Calculated properties

At the TASK level, near-interfacial V_In in an amorphous HfO2/In2O3 bilayer, both layers amorphous (3.0 Å from interface 1 on the amorphous In2O3 side) (remark: one site in one model; shallow levels aren't counted; includes a wider rearrangement of the stack; a broken-symmetry spin state) shows a stable charge state at the VBM of amorphous In2O3 of 2 e and a q at E_F = E_CBM of amorphous In2O3 of -3 e.